First-principles data

Crystal, Space group, Case, Theory, N(E) within ~0.2 eV of E_F [states/eV per atom]
CaHgSn(10-10) slab, P6_3mc, 4.2 Å film, BEEF-vdW, 0.558